Simulation summary

r²SCAN predicts that a Si dangling bond (three O back bonds) near the SiO<sub>2</sub>/Si(001) interface (model 2) (2.6 Å into the a-SiO<sub>2</sub> from interface 1) (remark: one site in one model; shallow levels aren't counted) has a stable charge state throughout the Si band gap of 0.00 e.